r2SCAN+rVV10 gives Tl$_{5}$V$_{2}$Cl$_{9}$ (thallium vanadium chloride) (space group F222, orthorhombic) a maximum atomic magnetic moment μ$_{max}$ of 2.32 μB, a spontaneous magnetization of 0.00 T and a magnetic energy difference ΔE = E$_{other}$ − E$_{FM}$ (lowest-energy other order) of -209.3 meV per magnetic atom.
r2SCAN meta-GGA predicts that CaY2SnTe2 (space group P-3m1) has a net spin moment of 0.00 μ_B/atom.